First-principles data

Within r2SCAN, Ba2Ca2Cu3O8 (I4/mmm) is found to have a net spin moment of 0.0 μB per atom. Within r2SCAN, Sr<sub>3</sub>LaAl<sub>8</sub> (Pmm2) (remark: the magnetic order is undecided) is found to have a net spin moment of 0.1 μB per atom. Within r2SCAN, Ba<sub>2</sub>SF<sub>2</sub> (P-3m1) is found to have a net spin moment of 0.0 μB per atom. Within r2SCAN, Mo<sub>11</sub>N<sub>16</sub> (R-3m) (remark: the magnetic order is undecided) is found to have a net spin moment of 0.0 μB per atom. Within r²SCAN+rVV10, RbTaV<sub>2</sub>O<sub>8</sub> (P2/c) is found to have a net spin moment of 0.0 μB per atom. IrSn<sub>2</sub> (Fm-3m) was studied in SCAN, where its net spin moment equals 0.0 μB per atom. Ti<sub>10</sub>SiSb<sub>5</sub> (I422) was studied in r2SCAN (remark: the magnetic order is undecided), where its net spin moment equals 0.0 μB per atom. Within r2SCAN, Zr<sub>3</sub>N<sub>4</sub> (zirconium(IV) nitride) (C2/m) is found to have a net spin moment of 0.0 μB per atom. Within r2SCAN, HfTi<sub>2</sub>HgC<sub>2</sub>Bi (R3m) is found to have a net spin moment of 0.0 μB per atom. Within r²SCAN+rVV10, RhBi6 (R-3m) is found to have a net spin moment of 0.0 μB per atom. AgCuBeSiTe4 (P2) was studied in HSE06+D3, where its net spin moment equals 0.0 μB per atom. LiGa<sub>2</sub>AsS<sub>2</sub> (I-4m2) was studied in r²SCAN+rVV10, where its net spin moment equals 0.0 μB per atom. Within r2SCAN, LiBa<sub>2</sub>B<sub>5</sub>O<sub>10</sub> (P2<sub>1</sub>/m) is found to have a net spin moment of 0.0 μB per atom. Ru<sub>3</sub>Zn (C2/m) was studied in r2SCAN, where its net spin moment equals 0.0 μB per atom. Within r2SCAN, Co<sub>3</sub>Si<sub>5</sub> (R-3m) is found to have a net spin moment of 0.0 μB per atom. Within r2SCAN, Pr<sub>23</sub>Mg<sub>4</sub>Pt<sub>7</sub> (P6<sub>3</sub>mc) (remark: 4f moments left out; the magnetic order is undecided) is found to have a net spin moment of 0.0 μB per atom. Cs2SnO3 (Cmcm) was studied in HSE06, where its net spin moment equals 0.0 μB per atom. Within r²SCAN+rVV10, Cs2Sr3Si4Te4O24 (R-3) is found to have a net spin moment of 0.0 μB per atom. Within r2SCAN, Li<sub>4</sub>YbZn (P-6m2) is found to have a net spin moment of 0.0 μB per atom. LiBaAl<sub>3</sub>N<sub>4</sub> (P-1) was studied in r²SCAN+rVV10, where its net spin moment equals 0.0 μB per atom. Within r²SCANh, Zn<sub>16</sub>Sn<sub>16</sub>As<sub>8</sub>P<sub>23</sub>N (P2) is found to have a net spin moment of 0.0 μB per atom. Within r2SCAN, Pd4Sb7P (R3) is found to have a net spin moment of 0.0 μB per atom. Hf (hafnium) (Imm2) was studied in r2SCAN, where its net spin moment equals 0.0 μB per atom. Zn<sub>4</sub>WN<sub>4</sub>Te (I-4) was studied in r2SCAN, where its net spin moment equals 0.0 μB per atom. Within r2SCAN, LiBaMgAlSiN<sub>4</sub> (I-4) is found to have a net spin moment of 0.0 μB per atom. Ru<sub>2</sub>O<sub>5</sub> (C2/c) was studied in r2SCAN, where its net spin moment equals 0.0 μB per atom. Within HSE06, LiMg<sub>3</sub>Ti<sub>7</sub>SiO<sub>16</sub> (P1) is found to have a net spin moment of 0.0 μB per atom. BaY<sub>2</sub>Hf<sub>4</sub>Se<sub>12</sub> (C2/m) was studied in r2SCAN, where its net spin moment equals 0.0 μB per atom. Within r²SCAN+rVV10, Os<sub>5</sub>Ga<sub>2</sub>Si<sub>6</sub> (I4<sub>1</sub>22) is found to have a net spin moment of 0.0 μB per atom. Within r²SCAN+rVV10, Ba<sub>2</sub>BeSiO<sub>2</sub>N<sub>2</sub> (Pmna) is found to have a net spin moment of 0.0 μB per atom. Within r2SCAN, CsPd2As2 (I4/mmm) is found to have a net spin moment of 0.0 μB per atom. KSc<sub>8</sub>B<sub>12</sub> (Pmma) was studied in PBEsol, where its net spin moment equals 0.0 μB per atom.